Calculated properties

Crystal, Space group, Functional, Remark, Result
TaMoRhPt, Pmmm, r2SCAN+rVV10, -, electronic density of states near the Fermi level (within about 0.2 eV) 0.463 states/eV per atom; mean Fermi velocity ⟨v_F⟩ 6.439 10⁵ m/s
LiIr₂, Fd3̄m, GGA-PBEsol, -, electronic density of states near the Fermi level (within about 0.2 eV) 1.645 states/eV per atom; C11 180.7 GPa; C12 190.6 GPa; C44 72.17 GPa
Nb₂CSb MAX phase, P6₃/mmc, WC, -, electronic density of states near the Fermi level (within about 0.2 eV) 0.563 states/eV per atom
SnPt₂Se₆, P3̄m1, r2SCAN+D3(BJ)+SOC, -, electronic density of states near the Fermi level (within about 0.2 eV) 0.085 states/eV per atom
SbAl₂B₂As₅, R3m, LDA, -, electronic density of states near the Fermi level (within about 0.2 eV) 0.391 states/eV per atom
CsKIn₂Pb₂, P4mm, SOGGA, doubtful, electronic density of states near the Fermi level (within about 0.2 eV) 0.163 states/eV per atom
CaRh₂C₂, Fddd, r2SCAN+SOC, -, electronic density of states near the Fermi level (within about 0.2 eV) 0.437 states/eV per atom
Sr₂AgHg, Amm2, rev-vdW-DF2, -, electronic density of states near the Fermi level (within about 0.2 eV) 0.655 states/eV per atom; mean Fermi velocity ⟨v_F⟩ 4.335 10⁵ m/s; Hill shear modulus 11.69 GPa; VRH Young's modulus 30.94 GPa; Poisson's ratio (Hill) 0.323; longitudinal wave velocity of the polycrystalline aggregate 2.694 km/s